Calculations on the dissociation of adsorbed CH3CH2OH into adsorbed CH3CH2O and H on F-precovered Ir(111) (11.6 F atoms per nm²) (simulation cell of 1.03 nm² in the surface plane) with rev-vdW-DF2 (remark: this method missed its lab check on clean surfaces' barriers) yield an activation barrier from the adsorbed reactant of 1.56 eV, a reverse activation barrier from the separately adsorbed products of 0.85 eV and an energy of the transition state less that on the clean surface, both relative to the gas of -0.52 eV.
With r²SCAN ΔSCF on r²SCAN+rVV10 geometries, we obtain for a surface O atom (bonded to H and Si, and to Zr of the adsorbate; level with the adsorbate-free surface's top heavy atom) beside the adsorbed product of the step O-Zr(NMe2)3* → O-ZrH(NMe2)2* + MeN=CH2 (earlier: Zr(NMe2)4 binds at O-H and loses NMe2 as HNMe2) on α-cristobalite SiO2(101) with 4.9 single silanols per nm² (coverage 0.61 per nm²) (remark: its lab check passed, but had no case like this; the product may have lower forms) a core-level O 1s binding energy (from the vacuum level of the adsorbate-free surface, calibrated to one measured line) of 539.06 eV, a core-level O 1s binding-energy shift (relative to the substrate's own line) of 1.09 eV, an initial-state part of the O 1s shift (relative to the substrate's own line) of 0.89 eV and a final-state (screening) part of the O 1s shift (relative to the substrate's own line) of 0.20 eV.
With ωB97X-D3(BJ), we obtain for the transition state of the gas-phase reaction CH3C(O)OH + Si(NH2)4 → NH3 + Si(NH2)3(OC(O)(CH3)) (singlet path; second reactant: a molecular model of an amino group; surface modeled: silicon nitride) a H-O distance (breaking bond) of 1.40 Å, a H-O Mayer bond order (breaking bond) of 0.37, a Si-N distance (breaking bond) of 1.85 Å, a Si-N Mayer bond order (breaking bond) of 0.82, a H-N distance (forming bond) of 1.14 Å and a H-N Mayer bond order (forming bond) of 0.71.
Calculations on hydrogen in an interstitial position (H_i) in 4H-SiC (4H polytype, -1 charge state, free-carrier scattering neglected, directionally averaged) with PBEsol (partly with r²SCAN force constants) + T-matrix and Boltzmann transport (remark: the same calculation in r2SCAN missed its lab check on dopants that give free carriers; the defect's scattering is probably a little low) yield a lattice thermal conductivity at 300 K (1e17 defects/cm³) of 425 W/(m K), a lattice thermal conductivity at 300 K (1e18 defects/cm³) of 421 W/(m K), a lattice thermal conductivity at 300 K (1e19 defects/cm³) of 390 W/(m K), a lattice thermal conductivity at 300 K (1e20 defects/cm³) of 274 W/(m K) and a lattice thermal conductivity at 300 K (1e21 defects/cm³) of 132 W/(m K).
Calculations on the solution-phase reaction CH3C(O)OOH + GeF3(SnH3) → CH3COOH + GeF3(OSnH3) (solvent: water) (undissociated solutes at 1 mol L⁻¹ in pure water, no explicit solvent molecules) with ωB97M-V/SMD//B3LYP-D4 (remark: checked against only a few measurements) yield a Gibbs energy of reaction at 25 °C of -322.1 kJ/mol and an electronic energy of reaction of -327.0 kJ/mol.
Calculations on HfI4 adsorbed on the clean NiSi(010) surface, indexed in the Pnma setting with b shortest (adsorbed as the whole molecule, 0.89 per square nanometre) with rev-vdW-DF2 (remark: not checked against measurements; may include a relaxation of the slab itself; partly dissociated, with a bond stretched by over 18%; the thin slab distorts; the surface is metastable, as it has a lower form; at best metastable, as a reacted form is lower in r2SCAN+rVV10) yield an adsorption energy (negative if bound) of -2.60 eV.
With LAK on r²SCAN geometries, we obtain for an O atom (bonded to 2 In, 1 Ga and 1 Zn; 3.86 Å from the defect) at an O vacancy (charge 0; the missing O was bonded to 1 In, 1 Ga and 1 Zn; nearest metals Zn at 1.7 Å, In at 2.0 Å, Ga at 2.6 Å, Zn at 3.2 Å and Ga at 3.6 Å) in amorphous oxide with a metal composition of In:Ga:Zn = 1:3:2 (remark: such values missed their lab check; a learned potential made the glass) a quadrupole coupling C_Q of ¹⁷O of -3.73 MHz.
Calculations on the decomposition of surface-bound CH3C(C)CHC(CH2)CH3 to surface-bound CH3C(C)CHC(CH)CH3 and hydrogen adatom on Ru(0001) with RPBE//rev-vdW-DF2 (remark: not checked against measurements) yield a reaction energy (each species adsorbed separately) of -0.48 eV.
With ωB97M-V//ωB97X-D3(BJ), we obtain for dissociative attachment (e + Ge(SH) → SH⁻ + Ge, gas phase) (remark: not checked against measurements; an atom's spin-orbit lowering may be too small) a thermochemical threshold energy at 0 K of 1.04 eV.
Calculations on a tellurium substitutional on oxygen (Te_O) in monoclinic ZrO2 [No. 14] (at the O site with 4 Zr neighbors (average distance 2.21 Å), spin moment 0 μB in the +6 charge state and 1 μB in the +5 charge state) with HISS + one-dimensional multiphonon theory with HSE06 coupling (remark: it has rearranged away from the named sites; one charge is never the lowest (negative U); an unsure charge correction; one vibration describes it poorly; other routes probably dominate; such values missed their lab check badly, and real capture can be far faster) yield a direct multiphonon capture cross-section at 300 K (electron capture at charge +6) of 8.1e-22 cm².
Calculations on a single Pd_Al defect in the first atomic layer of Al3Sc(111) (Al/Sc termination) with r²SCAN+rVV10 on rescaled rev-vdW-DF2 geometries (remark: the same calculation in rev-vdW-DF2 missed its lab check on pure metals) yield a substitution energy (Pd taken from solid Pd, Al returned to solid Al) of -0.55 eV and a segregation energy (from the like site 4.9 Å deep, negative if this site is favored) of 0.32 eV.
Calculations on Y solute atom at an In lattice site near the I2 SF on (0001) of InN [No. 186] (charge state 0) with HSE06 on r²SCAN geometries (remark: not checked against measurements) yield a segregation energy (on the site nearest the fault plane, negative if bound) of 0.061 eV and a segregation energy (on the lowest site near the fault, negative if bound) of 0.007 eV.
With PBE0-D3(BJ), we obtain for gaseous Ge(CF3)Cl3 a dipole moment of 0.28 D, a HOMO energy of -9.61 eV, a calculated HOMO-LUMO gap of 7.56 eV, a zero-point energy of 48.5 kJ/mol, a standard entropy at 298 K of 413 J/(mol K) and a harmonic wavenumber of the strongest infrared band of 1182 cm-1.
With r²SCAN+rVV10//rev-vdW-DF2, we obtain for the reaction cyclo[CH(SiCl)CHCHCHCH]* → cyclo[CH(Si)CHCHCHCH]* + Cl* on Si-terminated ZrSi2(021) (axes c < a < b) (remark: not checked against measurements) a reaction energy (each species adsorbed separately) of -0.78 eV.
With RPBE//rev-vdW-DF2, we obtain for decomposition of adsorbed Ir(C2H5)(CO)3 to adsorbed Ir(CO)3 and adsorbed C2H5 on Al/Ir-terminated IrAl(110) an activation barrier from the adsorbed reactant of 1.32 eV.
With a collision-limit estimate on ωB97M-V//PBE0-D3(BJ), we obtain for the gas-phase reaction Al(NHtBu)3 → Al(NHtBu)2 + NHtBu (remark: not checked against measurements) a log10 of an upper bound on the high-pressure rate constant in s⁻¹ (200 °C) of -25.6, a log10 of an upper bound on the high-pressure rate constant in s⁻¹ (300 °C) of -17.4 and a log10 of an upper bound on the high-pressure rate constant in s⁻¹ (400 °C) of -11.6.
Calculations on 2H-MoSe2 (P63/mmc) with Cl on 6.25% of the Se sites (2.0×10²¹ cm⁻³) (bulk layered crystal, periodic array of neutral dopants, at the undoped r2SCAN+rVV10 lattice, no spin-orbit coupling) with r²SCAN on r²SCAN+rVV10 geometries (remark: the same calculation in HSE06 missed its lab check) yield a calculated change in the band gap on doping (between the host-like band edges) of -0.008 eV.
With r²SCAN-D4/SMD//B3LYP-D4 with no outer waters and a literature proton hydration energy, we obtain for the reaction [Pt(OH)4(H2O)2](aq) ⇌ [Pt(OH)5(H2O)]⁻(aq) + H⁺(aq) (remark: the same calculation in ωB97M-V/SMD missed its lab check; the method's mean absolute error on like measurements is 4.0 log units) a pKa at 25 °C of 5.1.
With ωB97M-V/SMD//B3LYP-D4, we obtain for the first intermediate in the aqueous cleavage of the Si-Si bond of SiH2(SiH3)-SiH3 (a cluster model of silicon) by HO2⁻ (keeping its O-O bond) (3 further explicit waters, etchant at 1 mol/L, associative path; at this point: adduct) a Si-Si Wiberg bond order (bond to the leaving group) of 0.95, an intrinsic atomic orbital charge on the central Si of 0.36 e, an intrinsic atomic orbital charge on the leaving Si of 0.34 e and a Si-O Wiberg bond order (new bond) of 0.30.
Calculations on Se on O's site in InGaZnO4 [P2/m] (with its cations ordered, on the O site with 2 Ga + 2 Zn neighbours at a mean 2.03 Å, net spin 0 μB at charge +2 and 1 μB at charge +1) with HSE06 (remark: one charge is never the lowest (negative U)) yield a mass-weighted displacement ΔQ between the charge states (+2/+1) of 11.26 amu^½ Å and a largest displacement of an atom between the charge states (+2/+1) of 0.78 Å.
Calculations on a free-standing (0001) film of 5 cation layers cut from layered hexagonal (P63/mmc) AlN (Miller indices referred to a 3.3 × 3.3 × 4.1 Å cell, clean surface) with r²SCAN+rVV10 (remark: not checked against measurements) yield a mean bond length in cation layer 1 (counted from the surface, mean of both faces) of 1.922 Å, a mean bond length in cation layer 2 (counted from the surface, mean of both faces) of 1.946 Å and a mean bond length in cation layer 3 (counted from the surface, mean of both faces) of 1.942 Å.
Calculations on MeOH adsorbed on hydroxylated hexagonal La2O3(0001), with 10.0 OH per nm² (adsorbed as the whole molecule, 0.83 per square nanometre) with r²SCAN+rVV10 (remark: one of several forms of this termination; the surface is metastable, as it has a lower form; a bond of the surface opens) yield a deformation energy of the surface of 0.24 eV, a deformation energy of the adsorbate of 0.11 eV, an interaction energy of the deformed adsorbate and surface of -1.44 eV, a nonlocal dispersion term of the adsorption energy of -0.23 eV, a zero-point energy change on adsorption of 0.05 eV and a highest harmonic wavenumber of the adsorbate of 3066 cm-1.
With r2SCAN, we obtain for an O atom (bonded to 2 In and 1 Ga; 2.79 Å from the defect) at interstitial H (charge -1; as H on metal; nearest metals In at 1.9 Å, In at 1.9 Å, Zn at 3.0 Å, Ga at 3.3 Å and In at 3.4 Å) in amorphous In-Ga-Zn oxide (In:Ga:Zn = 2:2:1) (remark: such values missed their lab check; a learned potential made the glass; usually not the lowest form at this charge; the sign means little, as η is near 1) a quadrupole coupling C_Q of ¹⁷O of -3.98 MHz and a field-gradient asymmetry η of 0.90.
Calculations on an ordered monolayer of the phosphonic acid C4H11O3P (R-PO(OH)2 → RPO3H* + ½ H2, R = butyl) on bare W(110) surface with r²SCAN+rVV10 on rev-vdW-DF2 geometries (remark: this kind of calculation missed its lab check) yield a packing density with the lowest energy per molecule (out of 3.54, 4.04 and 4.72) of 4.72 molecules/nm².
With r2SCAN, we obtain for C at the Σ5 (210)[001] symmetric tilt grain boundary in fcc Cu (interstitial, 3.5 solute atoms per nm²) a shortest C-Cu distance of 2.04 Å, a Bader charge of the C solute of -0.99 e and an expansion normal to the boundary, relative to the clean one of 0.09 Å.
With r²SCAN+rVV10, we obtain for wurtzite GaN co-doped with Zn (8.33% of cation sites) and Ti (8.33% of cation sites) ((0001) thin film under -2% biaxial strain, one quasirandom Ga40Zn4Ti4N48 supercell) a mean Bader charge of Ga of 1.67 e, a mean Bader charge of Zn of 1.12 e, a mean Bader charge of Ti of 2.03 e and a mean Bader charge of N of -1.66 e.
With r²SCAN+rVV10, we obtain for a surface Rh atom (bonded to 9 Rh, and to Cl and Nb of the adsorbate; 0.1 Å above the adsorbate-free surface's top heavy atom; one of 2 alike) beside reacted NbCl5 (split into Cl4Nb (on Rh) and Cl (on Rh)) on clean Rh(111) surface (at a coverage of 1.01/nm²) (remark: other products may be lower) a shortest bond length Rh-Rh of 2.63 Å, a longest bond length Rh-Rh of 2.76 Å, a bond length Rh-Cl (to the adsorbate) of 2.42 Å and a bond length Rh-Nb (to the adsorbate) of 2.75 Å.
With PBEsol, we obtain for monoclinic ZrO2 (space group P21/c) with 6.25% Ce on the cation sublattice, the dopants stacked plane by plane in adjacent cation planes perpendicular to the c axis of the polar phase (fully relaxed Zr30Ce2O64 supercell) a shortest edge of the pseudocubic cell of 5.156 Å, a middle edge of the pseudocubic cell of 5.229 Å and a longest edge of the pseudocubic cell of 5.324 Å.
Calculations on the reaction Si2H6* → 2 SiH3* on Si-terminated tetragonal WSi2(112) with harmonic transition-state theory on r²SCAN+rVV10//rev-vdW-DF2 (remark: the same calculation in rev-vdW-DF2 missed its lab check on barriers) yield a log10 of the forward rate constant in s⁻¹ (200 °C) of 7.0, a log10 of the forward rate constant in s⁻¹ (300 °C) of 7.9, a log10 of the forward rate constant in s⁻¹ (400 °C) of 8.5, a log10 of the backward rate constant in s⁻¹ (300 °C, per site at unit coverages) of -5.6 and a log10 of the reaction probability per collision from the gas (300 °C) of -4.2.
With r2SCAN, we obtain for O_i migration in Ta2N [No. 162] (O surrounded by 4 Ta and 3 N at the rate-determining saddle point for three-dimensional diffusion) a Bader charge of O of -1.27 e and a Bader volume of O of 8.4 Å³.
Calculations on the gas-phase dissociative ionization e⁻ + Ti(MeCp)Cl3 → Ti(MeCp)Cl2 + Cl⁺ + 2 e⁻ with r²SCAN-D4//ωB97X-D3(BJ) (remark: not checked against measurements) yield a thermochemical threshold energy at 0 K of 16.92 eV.
Calculations on Hf(NMe2)4 adsorbed on fluorinated monoclinic HfO2(001), with 7.6 bridging F per nm² (coverage 0.95 per nm², intact) with r²SCAN+rVV10 (remark: one of several forms of this termination; the surface is metastable, as it has a lower form) yield a net Bader charge on the adsorbate of 0.26 e and a vacuum level shift on adsorption of -1.16 eV.